- tetragonal Fe2Co2PtNi7 (P4/mmm, tetragonal), Pt-site Pb (PbPt), sublattice concentration 1/4: r2SCAN DOS near EF (about ±0.4 eV) 0.778 states/eV per atom, spin polarisation near the Fermi level -60.83 %, total magnetization of the cell 57.34 μ_B, highest spin moment of any atom 3.096 μ_B
- hexagonal NbFeB4 (P6/mmm, hexagonal), neutral Nb vacancy (VNb), 24-site supercell: PBEsol DOS near EF (about ±0.4 eV) 0.517 states/eV per atom
- Ta4CrC4 (I4/m): r2SCAN DOS near EF (about ±0.4 eV) 0.363 states/eV per atom
- fluorite-type AuAl2, Al-site Cd (CdAl), sublattice concentration 1/16: HSE12s DOS near EF (about ±0.4 eV) 0.266 states/eV per atom
- CaIr2Sn2 (Cmme), Sr substituting for Ca, 1 in 6: r2SCAN+SOC DOS near EF (about ±0.4 eV) 0.455 states/eV per atom
- orthorhombic TaTi3Si2Ge2 (Pmm2, orthorhombic), Ta-site Nb (NbTa), sublattice concentration 1/4: r2SCAN+SOC DOS near EF (about ±0.4 eV) 0.517 states/eV per atom
- tetragonal Mo3B2 (P4/mbm, tetragonal), Mo-site Ge (GeMo) (6-fold site), x_Ge = 4.17%: r2SCAN-L DOS near EF (about ±0.4 eV) 0.519 states/eV per atom
- monoclinic Sn4CdHgSe2Te4 (C2, monoclinic): PBEsol DOS near EF (about ±0.4 eV) 0.343 states/eV per atom, formation energy referenced to the Imm2 phases of Sn2HgSeTe2 and Sn2CdSeTe2 2.539 meV atom⁻¹
- tetragonal RuCu2Al3 (P4/mmm, tetragonal), neutral Al vacancy (VAl) (8-fold site), 24-site supercell: HSE06 (remark: doubtful) DOS near EF (about ±0.4 eV) 0.205 states/eV per atom
- rhombohedral Mo2PtAl9 (R3, rhombohedral), Al-site Zn (ZnAl) (site 3 of 5), sublattice concentration 1/36: r2SCAN+SOC DOS near EF (about ±0.4 eV) 0.384 states/eV per atom
- orthorhombic Y2Pd4GaSn3 (C222, orthorhombic): r2SCAN DOS near EF (about ±0.4 eV) 0.472 states/eV per atom
- rhombohedral Fe7Co (R-3m, rhombohedral), neutral Fe vacancy (VFe) (site 4 of 4), 32-site supercell: r2SCAN DOS near EF (about ±0.4 eV) 0.586 states/eV per atom, spin polarisation near the Fermi level -54.95 %, total magnetization of the cell 79.59 μ_B, highest spin moment of any atom 2.998 μ_B